Formula	System	Method	Remark	E_kin(reflected Xe) [eV]	Reflected Xe energy as a percentage of its incident energy [%]	θf (scattered Xe, from normal) [degrees]	Scattering angle of reflected Xe relative to the incident direction [degrees]
Pt(111) without adsorbates	one impact of a neutral 14.3 eV Xe atom, approach at 45° from perpendicular, extrapolated incoming path passing two first-layer Pt atoms at 1.59 and 1.69 Å, target temperature 0 K	r2SCAN molecular dynamics	not checked against measurements; one trajectory, not a mean	8.24	57.6	53	82